First-principles data

[r2SCAN] AuGe4P2 (C2/m): enthalpy of formation = 0.10 eV/atom
[PBEsol] γ′-Ni3Al (Pm-3m): enthalpy of formation = -0.45 eV/atom [measured: formation enthalpy = -36.6 kcal/mol, or -0.397 eV/atom (L1_2)]
[HSE06] Tl2NbO3F (I4mm): enthalpy of formation = -2.10 eV/atom
[r2SCAN] Li4MnPd5 (P4/mmm) (remark: not the ground state; doubtful: two programs disagree under PBEsol): enthalpy of formation = -0.43 eV/atom
[PET-MAD-S 1.6 (machine-learned potential)] BeSe2 (Pnnm): enthalpy of formation = -0.33 eV/atom
[PET-OMAD-S (machine-learned potential)] Li2ZnGeS4 (Pmn21): enthalpy of formation = -0.91 eV/atom
[LDA] Co5Al4Ge (P4/mmm) (remark: doubtful): enthalpy of formation = -0.57 eV/atom
[r2SCAN] NaSr2Ca2B3N6 (Fmmm): enthalpy of formation = -1.27 eV/atom
[WC] LiCrTe2 (P-3m1): enthalpy of formation = -0.51 eV/atom
[PBEsol] Tl2Cu2HfSe4 (C2/m): enthalpy of formation = -0.64 eV/atom
[r2SCAN] In3AlP3As (Pm): enthalpy of formation = -0.44 eV/atom
[RPA@r2SCAN] IrAgZnGa (F-43m) (remark: doubtful: it includes the strain energy of another functional's geometry): enthalpy of formation = -0.15 eV/atom
[PBEsol] Rh4NiPtAl6 (C2/m): enthalpy of formation = -0.98 eV/atom
[r2SCAN+D3(BJ)] TiMoS3Se (R3m): enthalpy of formation = -1.16 eV/atom
[PBEsol] Fe4IrRhSi2 (P-4m2): enthalpy of formation = -0.40 eV/atom
[r2SCAN+D3(BJ)] La2Sc4Sb2S (Cm): enthalpy of formation = -1.03 eV/atom
[WC] InGa2Y3N6 (Amm2) (remark: doubtful: it includes the strain energy of another functional's geometry): enthalpy of formation = -1.01 eV/atom
[PET-OMat-S+D3(BJ) (machine-learned potential)] BGa3Al3Sb7 (R3m): enthalpy of formation = 0.07 eV/atom
[r2SCAN] SbNi8CuSn2 (P3m1): enthalpy of formation = -0.05 eV/atom
[MS-PBEl] Hf2Sn3S10 (C2/m) (remark: doubtful: it includes the strain energy of another functional's geometry): enthalpy of formation = -0.78 eV/atom
[r2SCAN] Pt3Ni4 (C2/m): enthalpy of formation = -0.11 eV/atom
[PBEsol] Nb2VN3 (I4/mmm): enthalpy of formation = -1.18 eV/atom
[PBEsol] Al2Ge2O7 (P43212): enthalpy of formation = -2.17 eV/atom
[r2SCAN] Pb3Zn2Se2Te3 (Immm): enthalpy of formation = -0.42 eV/atom